Calculations on Cs2CdPbF6 (Fm-3m) with GGA-PBEsol yield a Poisson's ratio (Hill average) of 0.331, a longitudinal speed of sound in a polycrystal of 3.730 km/s, a transverse speed of sound in a polycrystal of 1.874 km/s and an elastic Debye temperature of 230.9 K.